{"formula": "ferroelectric orthorhombic HfO2", "case": "missing Hf atom, M_tot = 1 μ_B at q = -1, M_tot = 0 μ_B at q = -2", "xc": "r²SCAN", "remark": "this method missed its lab check", "E(-/2-) - E_VBM [eV]": 1.09, "E_CBM - E(-/2-) [eV]": 3.84}
{"formula": "Mo-substitutional Sc in freestanding ML 2H-MoS2", "xc": "HSE06", "remark": "such values missed their lab check", "E(+/0) - E_VBM [eV]": -0.02, "donor ionization energy (+/0) [eV]": 2.24, "defect level ε(+1/0) with respect to the vacuum level [eV]": -6.39, "acceptor ionization energy (0/-) [eV]": 1.03, "E_CBM - E(0/-) [eV]": 1.19, "defect level ε(0/-1) with respect to the vacuum level [eV]": -5.35}
{"formula": "adatom of H on free-standing monolayer WS2 (2H) under 2% biaxial tension", "xc": "r2SCAN+rVV10 + SOC", "remark": "such values missed their lab check", "acceptor ionization energy (0/-) [eV]": 1.66, "E_CBM - E(0/-) [eV]": -0.23, "defect level ε(0/-1) with respect to the vacuum level [eV]": -4.13}
{"formula": "wurtzite AlN", "sg": "P63mc", "case": "Ge on N's site, in its lowest form at each charge", "xc": "r²SCAN", "remark": "not checked against measurements", "acceptor ionization energy (0/-) [eV]": 2.43, "pressure coefficient of the energy separation from the VBM up to the (0/-1) level [meV/GPa]": 9, "rate of change with pressure of EC − ET for the (0/-1) level [meV/GPa]": 33}
{"formula": "HfZrO4", "sg": "P-1", "case": "Ti-for-Hf substitution, chemically ordered alloy", "xc": "HSE06", "remark": "less sure for a partly filled d or f shell; a charge may not be stable; the host's gap may be too narrow; this method missed its lab check", "E(-/2-) - E_VBM [eV]": 5.19, "E_CBM - E(-/2-) [eV]": 0.26}
{"formula": "CuAu-I GaAlAs2", "case": "F-for-As substitution, chemically ordered alloy", "xc": "HSE06", "E(2+/0) - E_VBM [eV]": 0.72, "E_CBM - E(2+/0) [eV]": 1.12, "E(0/2-) - E_VBM [eV]": 1.52, "E_CBM - E(0/2-) [eV]": 0.32}
{"formula": "ZnInGaO4", "sg": "R3m", "case": "Au on In's site", "xc": "G₀W₀@r2SCAN + r2SCAN relaxation energies", "remark": "spin-orbit coupling matters here, and is left out; less sure for a partly filled d or f shell; the host's gap may be too narrow; not converged with the cell's size; not checked against measurements", "E(2+/+) - E_VBM [eV]": 1.47, "E(+/0) - E_VBM [eV]": 1.83, "acceptor ionization energy (0/-) [eV]": 3.09}
{"formula": "O at an interstitial site in amorphous In-Ga-Zn oxide (In:Ga:Zn = 1:1:4 at. ratio)", "case": "site-averaged", "xc": "r²SCAN", "remark": "a learned potential made the glass; not checked against measurements, and a related check on crystals missed", "E(0/2-) - E_VBM [eV]": 0.37}
{"formula": "monoclinic ZrO2", "case": "Na-for-Zr substitution", "xc": "HSE06", "remark": "the host's gap may be too narrow", "E(+/0) - E_VBM [eV]": 0.81, "donor ionization energy (+/0) [eV]": 4.45, "acceptor ionization energy (0/-) [eV]": 1.58, "E_CBM - E(0/-) [eV]": 3.69, "E(-/3-) - E_VBM [eV]": 1.60, "E_CBM - E(-/3-) [eV]": 3.67}
{"formula": "interstitial Co inside the layer in free-standing monolayer 2H-WSe2", "xc": "r2SCAN+rVV10 + SOC", "remark": "the same atoms are lower as another defect; such values missed their lab check", "E(+/0) - E_VBM [eV]": -0.26, "donor ionization energy (+/0) [eV]": 1.67, "defect level ε(+1/0) with respect to the vacuum level [eV]": -5.35, "acceptor ionization energy (0/-) [eV]": 0.79, "E_CBM - E(0/-) [eV]": 0.63, "defect level ε(0/-1) with respect to the vacuum level [eV]": -4.30}
{"formula": "CdI2-type HfS2", "case": "Cl-for-S substitution", "xc": "HSE06", "remark": "a less sure level; may be too deep; this method missed its lab check", "E(+/0) - E_VBM [eV]": 1.71, "donor ionization energy (+/0) [eV]": 0.12}
{"formula": "Cu on B's site in free-standing monolayer h-BN", "xc": "HSE06", "remark": "such values missed their lab check", "acceptor ionization energy (0/-) [eV]": 2.85, "defect level ε(0/-1) with respect to the vacuum level [eV]": -3.72}
{"formula": "β-Si3N4", "case": "O interstitial, spin state with total moment 1 μB for defect charge +1 and 0 μB for defect charge 0, metastable form of the defect at charge 0", "xc": "HISS", "remark": "this method missed its lab check", "E(+/0) - E_VBM [eV]": 1.21, "donor ionization energy (+/0) [eV]": 5.42}
{"formula": "alpha-Al2O3", "case": "Cu-for-Al substitution", "xc": "HSE06", "remark": "less sure for a partly filled d or f shell; the host's gap may be too narrow; this method missed its lab check", "E(+/0) - E_VBM [eV]": 0.34, "donor ionization energy (+/0) [eV]": 7.77, "acceptor ionization energy (0/-) [eV]": 2.58, "E_CBM - E(0/-) [eV]": 5.53, "E(-/2-) - E_VBM [eV]": 5.11, "E_CBM - E(-/2-) [eV]": 3.00}
{"formula": "O at an interstitial site in amorphous In-Ga-Zn oxide (In:Ga:Zn = 2:3:1 at. ratio)", "case": "where at net charge 0 the defect is a peroxide dumbbell, its two O ends bound to Ga at 1.93/1.96 Å and 2.00/2.07 Å respectively", "xc": "r²SCAN", "remark": "a learned potential made the glass; not checked against measurements, and a related check on crystals missed; one site in one model; includes a lasting rearrangement of the glass", "E(0/2-) - E_VBM [eV]": 0.90}
{"formula": "excess Ru atom in non-crystalline Si2N2O", "case": "ground-state site in each structural model, averaged over models", "xc": "HSE06 on r2SCAN geometries", "remark": "not checked against measurements; a learned potential made the glass; the guest binds to a flaw of the glass in some cells; inside a band", "E(3+/2+) - E_VBM [eV]": -0.49}
{"formula": "an extra Co atom in hydrogenated amorphous silicon nitride (SiN:H) with 20% H", "case": "mean over cells' lowest sites", "xc": "PBEsol on r2SCAN geometries", "remark": "not checked against measurements; the glass is a bond-switching model; the guest binds to a flaw of the glass in some cells; this method may prefer other sites", "E(2+/+) - E_VBM [eV]": 0.57}
{"formula": "excess Ir atom in non-crystalline SiO2", "case": "ground-state site in each structural model, averaged over models", "xc": "PBEsol on r2SCAN geometries", "remark": "not checked against measurements; a learned potential made the glass; this method may prefer other sites", "E(2+/+) - E_VBM [eV]": 0.84, "E(+/0) - E_VBM [eV]": 2.23}
{"formula": "substitutional nitrogen impurity (N_O) in amorphous Ga2O3", "case": "O site, originally CN = 3 with r(O–Ga) = 1.85, 1.85, 1.96 Å", "xc": "HSE06", "remark": "a learned potential made the glass; not checked against measurements, and a related check on crystals missed; one site in one model", "E(+/-) - E_VBM [eV]": 2.30}
{"formula": "rhombohedral YOF", "case": "Si-for-O substitution", "xc": "r2SCAN with HSE06 band edges", "remark": "a charge may not be stable; the carriers may be the host's own; the host's gap may be too narrow; the carriers probably lie mostly on the host's atoms", "E(2-/3-) - E_VBM [eV]": 6.44, "E_CBM - E(2-/3-) [eV]": 0.20}
{"formula": "Si2ON2", "sg": "Cmc21", "case": "P on Si's site", "xc": "HSE06", "remark": "the host's gap may be too narrow; this method missed its lab check", "E(+/-) - E_VBM [eV]": 4.68, "E_CBM - E(+/-) [eV]": 1.91}
{"formula": "Se-site P in free-standing 1T-HfSe2 single layer", "xc": "r2SCAN+rVV10 + SOC", "remark": "depends on the cell's size; one charge is never the lowest in HSE06 (negative U); such values missed their lab check", "E(+/0) - E_VBM [eV]": -0.70, "donor ionization energy (+/0) [eV]": 1.48, "defect level ε(+1/0) with respect to the vacuum level [eV]": -6.42}
{"formula": "Ti adatom on free-standing monolayer GaS", "xc": "r2SCAN+rVV10", "remark": "the same atoms are lower as another defect; such values missed their lab check", "acceptor ionization energy (0/-) [eV]": 2.74, "E_CBM - E(0/-) [eV]": 0.07, "defect level ε(0/-1) with respect to the vacuum level [eV]": -3.76}
{"formula": "cubic SrTiO3", "case": "Ni-for-Sr substitution", "xc": "DD-RSH-CAM", "remark": "less sure for a partly filled d or f shell; a charge may not be stable; this method missed its lab check", "E(0/2-) - E_VBM [eV]": 4.25, "E_CBM - E(0/2-) [eV]": 0.02}